r2SCAN ΔSCF on r2SCAN+rVV10 geometries run on hydroxylated m-HfO₂(1̄11) with 2.3 terminal OH, 2.3 bridging OH and 2.3 H₂O per nm², surface Hf atom (bonded to 6 O, and to F of the adsorbate; 2.0 Å below the adsorbate-free surface's top heavy atom; one of 2 alike) beside intact adsorbed MoF6, coverage 0.76 per nm² (remark: its lab check passed, but had no case like this; its calibration, in a metal, may not carry over; a bond of the surface opens; less sure for a transition metal in a compound) finished: BE(Hf 4f7/2) relative to E_vac of the surface prior to adsorption (single-line experimental calibration) = 21.12 eV
r2SCAN ΔSCF on r2SCAN+rVV10 geometries run on bare (010) face of beta-Ga₂O₃, Hf atom (bonded to 4 N, and to 2 O of the surface) of intact adsorbed Hf(NMe2)4, coverage 0.73 per nm² (remark: its lab check passed, but had no case like this; the surface is metastable, as it has a lower form; partly dissociated, with a bond stretched by over 18%; its calibration, in a metal, may not carry over; a bond of the surface opens; less sure for a transition metal in a compound) finished: BE(Hf 4f7/2) relative to E_vac of the surface prior to adsorption (single-line experimental calibration) = 22.31 eV